Calculated properties

Q: What does transition-state theory on r2SCAN+rVV10 give for butanethiol adsorbed on H-covered Co(0001) (1 ML, fcc sites) (cell footprint 0.84 nm², gas pressure set to 10 Pa) (remark: not checked against measurements)?
A: The log10 θeq of the intact molecule at 250 °C, neglecting reactions is -7.6.

Task: estimate the DLPNO-CCSD(T)/CBS//B3LYP-D4 plus ωB97M-V/SMD solvation with no outer waters result for ligand substitution in water (HPO4²⁻ + [Sc(H2O)7]³⁺ ⇌ [Sc(HPO4)(H2O)5]⁺ + 2 H2O) (ligand, in any protonation state: phosphate) (remark: the same calculation in ωB97M-V/SMD missed its lab check; the method's mean absolute error on like measurements is 9.5 log units).
Answer: lg K for complex formation at 25 °C 24.7

Task: estimate the HSE06 (relaxed in HSE06) result for F on O's site in amorphous Ga-Zn oxide (Ga:Zn = 1:1) (at an O site originally bonded to Ga at 1.88 Å, Ga at 1.88 Å, Ga at 1.97 Å) (remark: a learned potential made the glass; not checked against measurements; one site in one model).
Answer: transition level (+1/-1) below Ec -0.05 eV

Task: estimate the rev-vdW-DF2 result for the band of the antisymmetric Hf-O stretch of O bonded to three Hf (mixed with the skeletal bend at Hf bonded to seven O; one mode per cell) at the reacting site after the step HfCl4 → HfCl3* + Cl* on bare m-HfO2(-111) (cell area 1.3 nm²) (remark: not checked against measurements; the product may have lower forms).
Answer: IR intensity per cell with the field normal to the surface 76 km/mol

Task: estimate the rev-vdW-DF2//r2SCAN+rVV10 result for MoO2Cl2 adsorbed on Si(110) at 1 ML H coverage (one H on every top-layer Si) (1.25 nm² supercell) (remark: not checked against measurements).
Answer: energy of molecular adsorption, with negative values meaning bound -0.32 eV

Task: estimate the PBE0-D3(BJ)/SMD//B3LYP-D4 with 12 explicit outer waters result for the aqueous equilibrium [NiF3(H2O)3]⁻ ⇌ [NiF3(OH)(H2O)2]²⁻ + H⁺ (remark: the same calculation in ωB97M-V/SMD missed its lab check; the method's mean absolute error on like measurements is 2.2 log units; a species may have a lower form).
Answer: dissociation constant (pKa, 25 °C) 11.3

Q: What does scalar-relativistic LDA give for an isolated pair of neutral Li and Mg atoms (lowest electronic state found, spin-unrestricted) (remark: unlike r2SCAN's)?
A: The excess of α over β electrons at an interatomic distance of 0.1 Å is 1, the excess of α over β electrons at an interatomic distance of 0.125 Å is 1 and the excess of α over β electrons at an interatomic distance of 0.15 Å is 1.

Q: What does harmonic transition-state theory on r2SCAN+rVV10//rev-vdW-DF2 give for the reaction AlH(N(CH3)2)2* → Al(N(CH3)2)2* + H* on Al-terminated θ-CuAl2(001) (remark: the same calculation in rev-vdW-DF2 missed its lab check on barriers)?
A: The log₁₀ of the forward rate constant kf (s⁻¹) at 200 °C is 3.9, the log₁₀ of the forward rate constant kf (s⁻¹) at 300 °C is 5.7, the log₁₀ of the forward rate constant kf (s⁻¹) at 400 °C is 7.0, the log10 of the reverse rate constant in s⁻¹ at 300 °C, per site at unit coverages is 10.5 and the reactive sticking coefficient at 300 °C (log10) is 0.0.

Task: estimate the PBE0-D3(BJ)//ωB97X-D3(BJ) result for the gas-phase dissociation HfMeF → HfF + CH3 (remark: not checked against measurements; the spin-orbit correction may lower a closed shell slightly too much).
Answer: 0 K bond dissociation energy 2.88 eV

Q: What does scalar-relativistic r2SCAN give for an isolated pair of neutral Sc and Cs atoms (lowest electronic state found, the interaction energy over the bare nuclei's repulsion) (remark: not checked against measurements)?
A: The screening function χ at an internuclear separation of 0.25 Å is 0.174, the screening function χ at an internuclear separation of 0.3 Å is 0.134, the screening function χ at an internuclear separation of 0.35 Å is 0.106, the screening function χ at an internuclear separation of 0.4 Å is 0.0854, the screening function χ at an internuclear separation of 0.45 Å is 0.0702 and the screening function χ at an internuclear separation of 0.5 Å is 0.0578.

Task: estimate the HSE06 result for near-interfacial O_i defect in an a-HfO2/a-In3GaZn2O8 stack (inside the amorphous HfO2 film, 5.9 Å off interface 1, +2 state bonded to 2 hafnium and 1 oxygen, -2 state bonded to 3 hafnium) (remark: one site in one model).
Answer: total spin magnetisation in charge state -1 1 μB, d_min of the O atom (bond to Hf, q = -1) 2.038 angstrom, IAO charge on the oxygen atom (q = -1) -0.63 e and peak single-atom spin from Hirshfeld population analysis, on O, in the -1 charge state 0.57 μB

Q: What does HSE06 (partly with r2SCAN force constants) + T-matrix and Boltzmann transport give for Cu on C's site in C (Fd-3m) (neutral, 3 unpaired electrons, 1e20 defects/cm³) (remark: the same calculation in r2SCAN missed its lab check; leaves out scattering by the defect's spin or reorientation; from a small supercell, whose images affect the defect strongly)?
A: The κph at T = 200 K is 1030 W m-1 K-1, the κph at T = 400 K is 560 W m-1 K-1 and the κph at T = 600 K is 481 W m-1 K-1.

Task: estimate the ωB97M-V//PBE0-D3(BJ) result for the gas-phase reaction GeH3Et → GeH2Et + H.
Answer: bond-breaking enthalpy at 298 K 351.9 kJ mol⁻¹, ΔrG (298 K, 1 bar) 316 kJ mol⁻¹, ΔrG (500 K, 1 bar) 292 kJ mol⁻¹ and ΔrG (700 K, 1 bar) 266 kJ mol⁻¹

Q: What does transition-state theory with Eckart tunneling on PBE0-D3(BJ)//ωB97X-D3(BJ) give for the insertion channel of the gas-phase SiCl2 + SiCl(CH3)3 reaction leading to CH3SiCl(CH3)SiCl2CH3 (remark: the same calculation in ωB97M-V missed its lab check on rates; may be far slower at low pressure)?
A: The log₁₀ of the second-order rate constant (cm³ molecule⁻¹ s⁻¹) in the infinite-pressure limit at 100 °C is -27.8, the log₁₀ of the second-order rate constant (cm³ molecule⁻¹ s⁻¹) in the infinite-pressure limit at 200 °C is -25.2, the log₁₀ of the second-order rate constant (cm³ molecule⁻¹ s⁻¹) in the infinite-pressure limit at 300 °C is -23.5 and the log₁₀ of the second-order rate constant (cm³ molecule⁻¹ s⁻¹) in the infinite-pressure limit at 400 °C is -22.3.

Task: estimate the r2SCAN ΔSCF result for the complex formed by zinc at the aluminum position and carbon at the aluminum position in sapphire (aluminum(III) oxide) (charge 0, atom: O with 1 C at 1.28 Å, 1 Zn at 2.06 Å and 1 Al at 2.20 Å, 1.3 Å from the defect) (remark: such values missed their lab check).
Answer: O 1s BE shift vs. pristine crystal 2.19 eV, initial-state contribution to the O 1s core-level shift relative to the perfect crystal 2.31 eV and final-state term of the O 1s CLS (referenced to the defect-free bulk) -0.12 eV

Task: estimate the r2SCAN+rVV10 result for tetragonal (P42/nmc) Hf0.5Zr0.5O2 with Si on 3.12% of the cation sites (stress-free, one quasi-random Zr16Hf15SiO64 cell) (remark: this method missed its lab check; functionals disagree widely).
Answer: mean strain-clamped static permittivity, electronic plus ionic 51.2, lowest principal static dielectric constant at constant strain 19.4, intermediate principal component of the static permittivity tensor (clamped) 64.9 and highest principal component of the static clamped-strain permittivity 69.4

Task: estimate the scalar-relativistic r2SCAN result for the rubidium–antimony neutral-atom pair in isolation (lowest-energy electronic solution found, interaction potential in units of the bare nucleus–nucleus Coulomb energy) (remark: not checked against measurements).
Answer: screening function χ at an internuclear separation of 2.2 Å 0.000243, screening function χ at an internuclear separation of 2.4 Å 0.000124, screening function χ at an internuclear separation of 2.6 Å 1.48e-05, screening function χ at an internuclear separation of 2.8 Å -5.27e-05 and screening function χ at an internuclear separation of 3 Å -9.92e-05

Task: estimate the ωB97M-V/SMD//B3LYP-D4 result for the third transition state in the aqueous cleavage of the Si-O bond of Si(OPO(OH)2)(OSiH3)2-OSiH3 (a cluster model of SiO2) by HF (3 further explicit waters, etchant at 1 mol/L, associative path; at this point: Si-O breaks).
Answer: bond order (Wiberg) of the Si–O linkage to the departing fragment 0.24, net atomic charge of the silicon centre from intrinsic atomic orbitals 1.95 e and IAO charge on the leaving O -0.85 e

Q: What does transition-state theory on ωB97M-V//PBE0-D3(BJ) give for the gas-phase reaction La(tBu)3 → LaH(tBu)2 + Me2C=CH2 (remark: not checked against measurements; the saddle lies below the separated products)?
A: The log10 k∞ (s⁻¹) at 200 °C is 7.1, the log10 k∞ (s⁻¹) at 300 °C is 8.2 and the log10 k∞ (s⁻¹) at 400 °C is 8.9.

Task: estimate the r2SCAN result for F_O in amorphous In-Ga oxide (In:Ga = 3:1) (parent site O, CN = 3: Ga 1.82 Å, In 2.23 Å, In 2.24 Å, Fermi level: CBM, references: ½F2, ½O2) (remark: a learned potential made the glass; not checked against measurements; one site in one model).
Answer: formation energy at charge +1 -1.17 eV

Q: What does RPBE ΔSCF on r2SCAN+rVV10 geometries give for a Si atom (in ClSi; bonded to Cl, and to 3 W of the surface) of the adsorbed product of the step SiH2Cl2 → SiH2Cl* + Cl* on bare (110)-oriented tungsten surface (surface coverage 0.88 nm⁻²) (remark: not checked against measurements; the product may have lower forms)?
A: The Si 2p3/2 core-level shift relative to Si bonded to 2 H and 2 Cl in gas-phase SiH2Cl2 after adding the work function of the adsorbate-free surface is -3.59 eV.

Task: estimate the r2SCAN-D4//ωB97X-D3(BJ) result for the electron-induced heterolysis W(OH)4 → W(OH)3⁺ + OH⁻ in the gas phase (remark: not checked against measurements).
Answer: thermochemical threshold Eth(0 K) 9.20 eV

Q: What does r2SCAN-D4//ωB97X-D3(BJ) give for gaseous InMe2(NHtBu) (name: (tert-butylamido)dimethylindium) (remark: not checked against measurements)?
A: The ionization energy without geometry relaxation is 7.65 eV, the adiabatic ionisation energy is 6.99 eV, the AEA is 0.43 eV and the first VDE of the corresponding monoanion is 1.06 eV.

Q: What does PBEsol + Boltzmann transport with a constant mean free path give for Lu3NiGa5 (P-62m) (r2SCAN structure) (remark: the same calculation in r2SCAN missed its lab check; the mean Hall coefficient's sign depends on the scattering that is assumed)?
A: The ordinary RH (B ∥ a, B → 0, 295 K) is -0.294 ×10⁻¹⁰ m³/C, the RH (ordinary, B → 0, B ∥ c, T = 295 K, negative if electron-like) is -4.96 ×10⁻¹⁰ m³/C and the ordinary Hall effect (OHE) coefficient averaged over orientations at 295 K (weak field, negative for electrons) is -1.85 ×10⁻¹⁰ m³/C.

Q: What does a collision-limit estimate on r2SCAN-D4//PBE0-D3(BJ) give for the gas-phase reaction TaCl4(OtBu) → TaCl4 + OtBu (remark: not checked against measurements)?
A: The common logarithm of an upper bound on the high-pressure-limit rate constant in s⁻¹ at 200 °C is -24.1, the common logarithm of an upper bound on the high-pressure-limit rate constant in s⁻¹ at 300 °C is -16.5 and the common logarithm of an upper bound on the high-pressure-limit rate constant in s⁻¹ at 400 °C is -11.1.

Task: estimate the r2SCAN on r2SCAN+rVV10 geometries result for intact adsorbed butanal on amorphous SiO2 bearing 4.1 OH groups per square nanometer (surface coverage 0.69 nm⁻²) (remark: one small patch, and a learned potential made the glass; the surface is metastable, as it has a lower form; at best metastable, as a reacted form is lower).
Answer: ΔVL on adsorption with respect to the adsorbate-free substrate 0.21 eV

Q: What does PBEsol give for m-zirconium(IV) oxide?
A: The Zr–O distance (7th nearest O atom) is 2.25 angstrom and the k_stretch(Zr–O) for the 7th nearest O is 0.0 eV/Å².

Q: What does LAK on r2SCAN geometries give for a Ga atom (bonded to 4 O; to 5 O without the defect; 3.59 Å from the defect) at an O vacancy (charge 0; the missing O was bonded to 3 Ga; nearest metals Ga at 1.4 Å, Ga at 1.7 Å, Ga at 1.9 Å, Zn at 3.5 Å and Zn at 3.5 Å) in amorphous oxide with a metal composition of In:Ga:Zn = 1:3:2 (remark: such values missed their lab check; a learned potential made the glass)?
A: The NQCC C_Q for Ga-71 is 24.4 MHz.

Task: estimate the ωB97M-V//ωB97X-D3(BJ) result for the gas-phase reaction As(SiH3)3⁻ → As(SiH3)2⁻ + SiH3 (remark: not checked against measurements).
Answer: E_diss at 0 K 0.74 eV

Q: What does scalar-relativistic CCSD(T) give for an isolated pair of neutral Fe and Lu atoms (lowest electronic state found, relative to the separate atoms) (remark: not checked against measurements; less sure, as one determinant describes the pair poorly)?
A: The pair interaction energy at an interatomic distance of 1.4 Å is 13.31 eV, the pair interaction energy at an interatomic distance of 1.5 Å is 7.436 eV, the pair interaction energy at an interatomic distance of 1.6 Å is 4.484 eV, the pair interaction energy at an interatomic distance of 1.8 Å is 0.957 eV and the pair interaction energy at an interatomic distance of 2 Å is -0.278 eV.

Q: What does DD-RSH-CAM give for Ba on W's site in 2H-WSe2 (P63/mmc) (remark: a charge may not be stable)?
A: The highest stable charge state is 1 e.

Q: What does rev-vdW-DF2 give for copper ad-atom on a free-standing InSe sheet one layer thick?
A: The ground-state charge for electron chemical potential at midgap is 1 e.